DFT results

perovskite NaOsO<sub>3</sub> | PBE0 | volume 10.8 Å³/atom
monoclinic K<sub>2</sub>AgIn<sub>3</sub>Se<sub>6</sub> (C2/c) | BEEF-vdW | energy of formation -0.77 eV/atom
CuCd(SeO3)2 (P21/c) | r2SCANh | spin moment of Cu 0.73 μB
orthorhombic Cs<sub>3</sub>Cu<sub>2</sub>I<sub>5</sub> (Pnma) | r2SCAN | energy of formation -1.18 eV/atom